{"formula": "Nb1 Ni2 Rh1 (001)", "sg": "Pmmn", "case": "9.2 Å film", "xc": "LDA", "remark": "doubtful: it includes the strain energy of another functional's geometry", "E_surf [J m-2]": 2.94}
{"formula": "Cu1 P2 Si1", "sg": "I4̄2d", "xc": "MS1", "formation enthalpy [eV per atom]": -0.09}
{"formula": "Fe3 Si1 (0001)", "sg": "P6₃/mmc", "case": "8.1 Å film", "xc": "PBEsol", "N(E) within ~0.2 eV of EF [states/eV per atom]": 1.150, "spin polarisation in the vicinity of the Fermi level [%]": -6.58, "max. atomic spin moment ms [μ_B]": 2.011, "magnetocrystalline anisotropy energy (MAE, easy axis positive) [meV atom⁻¹]": 0.154, "magnetocrystalline anisotropy energy per unit film area (positive for an easy axis) [mJ/m²]": 1.895, "mL (most magnetic element) [μ_B]": 0.048}
{"formula": "Mo1 Ta3 (110)", "sg": "Imma", "case": "7.9 Å film", "xc": "HSE06", "N(E) within ~0.2 eV of EF [states/eV per atom]": 0.811}